BiP2O6 (space group Ccce) | r2SCAN+rVV10 | net magnetization: 0.0 μB/atom
monoclinic Br2 O1 Ta1 (space group No. 12) | vdW-DF-cx | calculated density: 6.06 g/cm³ | energy above the convex hull of competing phases: 272 meV/atom | density of states at the Fermi level: 0.44 per eV per atom